First-principles data

At the r2SCAN-D4//ωB97X-D3(BJ) level, the product complex of the gas-phase reaction Ru(C2H5)Cp(CO)2 + Si(NH2)4 → Ru(NHSi(NH2)3)(C2H5)(CO)2 + CpH (singlet; second reactant: a molecular model of an amino group; surface modeled: silicon nitride) (remark: not checked against measurements) shows an enthalpy at 298 K relative to the separated reactants of 57.2 kJ/mol.

At the rev-vdW-DF2 level, the band of the bend of CH bonded to three C (mixed with the motion of the slab's own bonds; 10 modes per cell) at the reacting site before the step C-H* + MoO2Cl2 → C-MoO2Cl* + HCl on H-terminated diamond(111) (one H per surface C atom) (cell covering 0.9 square nanometres) shows a harmonic wavenumber (intensity-weighted mean) of 1218 cm-1.

According to HSE06//r2SCAN+rVV10, the removal of one surface atom as SiCl2(g) on initially clean Si(100)-p(2×2) with buckled dimers after adsorption of 6.8 Cl atoms per nm² (simulation cell with a 1.18 nm² cross-section parallel to the surface) (remark: not checked against measurements; an upper bound) has a removal energy (at the easiest site found, with any ligands taken from the surface) of 5.15 eV.

At the r2SCAN+rVV10//rev-vdW-DF2 level, MoO(C$_{6}$H$_{6}$) on the (110) surface of molybdenum (remark: the same calculation in rev-vdW-DF2 missed its lab check) shows a formation energy (against Mo(s), CH4(g), H2O(g) and H2(g)) of 3.85 eV.

According to r²SCAN, a W substitutional on Al (W$_\text{Al}$) in B3 aluminium phosphide has a Bader charge of the W atom (defect charge +2) of 1.25 e and a Bader charge of the W atom (defect charge +1) of 1.17 e.

According to rev-vdW-DF2, CH$_{2}$C(CH$_{2}$)CO on the (10$\bar{1}$1) surface of ruthenium has a net Bader charge on the adsorbate of -1.06 e, a work function change on adsorption (one adsorbate per 0.93 nm²) of -0.39 eV and a highest harmonic wavenumber of the adsorbate of 3053 cm-1.

According to B3LYP-D4/C-PCM, the 2nd Si-N scission intermediate (Si nitride model cluster: Si(NH$_{2}$)F$_{2}$-NH$_{2}$, etching species: OH⁻, solvent: water) (3 further explicit waters, etchant at 1 mol/L, associative path; at this point: adduct) has a Si-N distance (bond to the leaving group) of 1.987 Å, a Si-O distance (new bond) of 1.648 Å and an angle between the new bond and the bond to the leaving group of 92 degrees.

At the ωB97M-V/SMD//B3LYP-D4 with no outer waters level, the change from [TiF$_{2}$(OH)$_{2}$(H$_{2}$O)$_{2}$] (distorted octahedron, spin multiplicity 1) to [TiF$_{2}$(OH)$_{2}$(H$_{2}$O)] (trigonal bipyramid, spin multiplicity 1) in aqueous medium (water gained or lost referenced to the liquid) (remark: not checked against measurements) shows a standard Gibbs energy change at 25 °C of 6.6 kJ/mol.